| Compound | Space group | Case | Method | Remark | Result |
|---|---|---|---|---|---|
| Co3Cu | - | (11-20) thin film, around 7 Å thick, {110} surface in the parent cubic setting | PBEsol | - | unit-cell edge length a 4.260 Å; cell length b 8.239 Å; mean nearest-neighbour distance 2.358 Å; distance between the outermost atomic planes 6.136 Å |
| La4PdAg3 | Pmm2, No. 25 | neutral silver monovacancy (VAg) (site 3 of 3), supercell size: 32 atoms | r2SCAN | - | electronic density of states near the Fermi level (within about 0.4 eV) 0.986 states/eV per atom |
| ZrNbSn2S8 | Pm, No. 6 | bismuth atom occupying a tin lattice site (BiSn) (site 2 of 2), 1 of 8 replaced | r2SCAN+D3(BJ) | - | electronic density of states near the Fermi level (within about 0.4 eV) 0.186 states/eV per atom |
| La3Bi2S | P-3m1, No. 164 | (11-20) surface, 4.5-Å-thick slab | HSE06 | - | computed band gap E_g 0.00 eV |
| Zn2GeSiAs4 | I-4, No. 82 | - | HSE06 | - | volume per atom 22.2 Å³ per atom |
| CdZn2STe2 | P3m1, No. 156 | (11-20) surface, 8.5-Å-thick slab | HSE06 | - | CBM depth below vacuum 3.49 eV |
| CsIBr2 | R-3m | (11-20) surface, 6.4 Å film | WC | - | computed band gap E_g 2.11 eV |
| WRh3Al2 | P4/mmm | - | r2SCAN-L | doubtful: it includes the strain energy of another functional's geometry | formation energy -0.73 eV per atom |
| Be2HgZnS4 | Cm, No. 8 | (010) surface, 7.3-Å-thick slab | HSE06 | - | computed minimum direct energy gap 3.337 eV |
| ordered RuGe0.5Si0.5 | P21, No. 4 | (001) surface, 4.8-Å-thick slab | PBEsol | - | surface energy σ 2.32 J/m² |
| ordered Ge3.5Si1.5C2 | Cm, No. 8 | neutral carbon monovacancy (VC) (site 3 of 4), supercell size: 42 atoms, reference: pure elements | LDA | doubtful: it includes the strain energy of another functional's geometry | energy of formation -0.16 eV |
| RaS2 | C2/c, No. 15 | (010) surface, 4.8-Å-thick slab | r2SCAN | - | CBM depth below vacuum 2.91 eV |
| YPt4GaAl2 | R-3m, No. 166 | lead atom occupying a gallium lattice site (PbGa), 1 of 4 replaced | r2SCAN+rVV10 | doubtful: it includes the strain energy of another functional's geometry | energy of substitution 3.09 eV |
| LiLa2FeO6 | R-3 | Bi substituting for Fe, 1 in 4 | vdW-DF-C09 | not the ground state; doubtful: it includes the strain energy of another functional's geometry | energy of substitution 3.91 eV |
| Ag2AlBSe4 | I-4, No. 82 | (100) surface, 5.8-Å-thick slab | HSE06 | - | computed minimum direct energy gap 2.583 eV |
| TlAsF6 | R-3 | - | r2SCAN | - | formation energy -2.34 eV per atom |
| ZrGe | Pnma, No. 62 | (001) surface, 10.7-Å-thick slab | r2SCAN | - | surface energy σ 1.39 J/m² |
| Ta3WRu2 | P4/mmm, No. 123 | - | PET-MAD-S 1.6 (machine-learned potential) | - | volume per atom 16.2 Å³ per atom |
| K2Sc2Bi2Se | I4/mmm, No. 139 | chlorine atom occupying a selenium lattice site (ClSe), 1 of 5 replaced | HSE06 | doubtful: it includes the strain energy of another functional's geometry | energy of substitution 0.25 eV |
| TaS2 | R-3m, No. 166 | scandium atom occupying a tantalum lattice site (ScTa), 25% Sc doping | r2SCAN+D3(BJ) | - | unit-cell edge length a 3.453 Å; c-axis length 17.90 Å; average distance from the impurity site to the 6 nearest atoms 2.524 Å; relative change in volume per atom 4.012 % |
| Pd2AuAgSn4 | P2/m, No. 10 | neutral palladium monovacancy (VPd) (next to 2 Ag and 6 Sn), supercell size: 32 atoms, reference: pure elements | PET-OMAD-S (machine-learned potential) | - | energy of formation 1.51 eV |
| InCu3Ga4O8 | Pmm2, No. 25 | silicon atom occupying a gallium lattice site (SiGa) (site 1 of 2), 1 of 8 replaced | r2SCAN | - | energy of substitution -1.29 eV |
| SrWF5 | C2/c, No. 15 | molybdenum atom occupying a tungsten lattice site (MoW), 1 of 4 replaced | r2SCAN+D3(BJ)-ATM | - | computed E_LUMO − E_HOMO 1.523 eV |
| V2O3 | C2/m, No. 12 | (100) surface, 5.0-Å-thick slab | HSE06 | doubtful: it includes the strain energy of another functional's geometry | surface energy σ 0.89 J/m² |